## Sc2MgGa [P4/mmm, tetragonal]
DFT (r2SCAN) results
C11: 92.6 GPa
C12: 56.0 GPa
C13: 54.0 GPa
C33: 78.1 GPa
C44: 70.9 GPa
C66: 61.8 GPa

## CsRbKH3 [P21/m, monoclinic]
r2SCAN+rVV10 results
nearest-neighbour bond length d(K–H): 2.68 Å
nearest-neighbour bond length d(Rb–H): 2.88 Å
nearest-neighbour bond length d(Cs–H): 3.18 Å

## C12H12O7 [P-1, triclinic]
r2SCAN+rVV10 shifted to the HSE06 gap results
threshold energy for direct absorption of 1 per micrometer: 4.13 eV
calculated E_onset − Eg: 0.00 eV
threshold energy for direct absorption of 10 per micrometer: 4.15 eV
α at 589 nm (direct transitions only): 0.00 per μm
photovoltaic efficiency limit of a 0.5 μm film from direct optical transitions: 0.0 %

## ZrTi3Rh6 [P21/m, monoclinic]
DFT (r2SCAN) results
plasma frequency: 2.59 eV
root mean square (RMS) electron velocity on the Fermi surface: 2.62 ×10⁵ m/s
ρ0 × λ: 21.0 ×10⁻¹⁶ Ω m²
lowest Drude plasma frequency: 2.44 eV
highest plasma frequency ωp in any direction: 2.70 eV
ρ × λ (best axis): 18.9 ×10⁻¹⁶ Ω m²

## Li2CeBiS4 [P2/m, monoclinic]
DFT (r2SCAN) results
atomic volume: 22.1 Å³/atom

## Pd2Cu2Al3 [R-3m, rhombohedral]
DFT (r2SCAN) results
Fermi-level DOS projected onto Pd 4d orbitals (per eV per Pd atom): 0.16
Fermi-level DOS projected onto Cu 3d orbitals (per eV per Cu atom): 0.081
Fermi-level DOS projected onto Al 3p orbitals (per eV per Al atom): 0.28

## Ti3Zn2Al4 [C2/m, monoclinic]
DFT (r2SCAN) results
number of electrons in occupied 3d states per Ti atom: 3.1
mean energy of the filled titanium 3d states measured from the Fermi level: -1.67 eV
number of electrons in occupied 3d states per Zn atom: 9.9
mean energy of the filled zinc 3d states measured from the Fermi level: -7.92 eV
number of electrons in occupied 3p states per Al atom: 2.7
mean energy of the filled aluminum 3p states measured from the Fermi level: -3.53 eV

## C18H38Cl4CrO4Zn2 [P-1]
r2SCAN+rVV10 results
nearest-neighbour bond length d(H–C): 1.09 Å
nearest-neighbour bond length d(C–O): 1.45 Å
nearest-neighbour bond length d(Zn–C): 1.95 Å
nearest-neighbour bond length d(Cr–O): 2.05 Å
nearest-neighbour bond length d(Zn–Cl): 2.30 Å

## Sr4SnBiO [Cmcm], 119Sn Mössbauer spectrum
r2SCAN+rVV10 results
Sn isomer shift δ (vs. CaSnO3 or SnO2): 1.98 mm/s
Sn Mössbauer ΔEQ: -0.97 mm/s
principal component of the electric field gradient at the tin site: 11.5 ×10²¹ V/m²
tin electric field gradient (EFG) asymmetry parameter: 0.34

## BaNb2O3(PO4)2 [R-3c]
DFT (r2SCAN) results
principal component of the electric field gradient at the barium site: 3.04 ×10²¹ V/m²
barium electric field gradient (EFG) asymmetry parameter: 0.00
absolute value of the nuclear quadrupole coupling constant of barium: 17.4 MHz
Ba NQR frequency ν_NQR (highest line): 8.68 MHz
principal component of the electric field gradient at the niobium site: -2.21 ×10²¹ V/m²
niobium electric field gradient (EFG) asymmetry parameter: 0.00

## Ba2FeO4 [I4/mmm]
r2SCAN+U results
real part of the dielectric function at 633 nm: 6.1
imaginary part of the dielectric constant at a wavelength of 633 nm: 2.2

## Mg2Se3O8 [C2/c, monoclinic]
DFT (r2SCAN) results
r2SCAN gap without SOC: 4.45 eV